Computed values

With r2SCAN+rVV10, we obtain for Si–O–N glass (42 at.% Si, 5.8 at.% O and 52.2 at.% N) (remark: a learned potential made the glass; this method failed its lab check; its conductivities tend to be low) a thermal conductivity (Allen-Feldman, 100 K) of 0.511 W/m-K, a thermal conductivity (Allen-Feldman, 150 K) of 0.847 W/m-K, a thermal conductivity (Allen-Feldman, 200 K) of 1.11 W/m-K, a thermal conductivity (Allen-Feldman, 250 K) of 1.31 W/m-K, a thermal conductivity (Allen-Feldman, 400 K) of 1.66 W/m-K and a thermal conductivity (Allen-Feldman, 500 K) of 1.78 W/m-K.

Calculations on non-crystalline FeSiB (atomic ratio Fe:Si:B = 81:6:13) with r²SCAN (remark: a learned potential made the glass) yield a volumetric mass density of 7.235 g/cc, an average coordination number of 12.284, an average distance between bonded atoms of 2.511 angstrom and a formation energy of 0.017 eV atom⁻¹.

Calculations on GeSiSbSeS glass (atomic ratio Ge:Si:Sb:Se:S = 7:9:23:34.2:26.8) with r2SCAN+D3 (remark: a learned potential made the glass) yield a formation energy of -0.294 eV atom⁻¹.

Calculations on La17.3Hf11.7Al8.7O62.3 glass with r2SCAN+rVV10 (remark: a learned potential made the glass) yield a density d of 6.59 g/cc.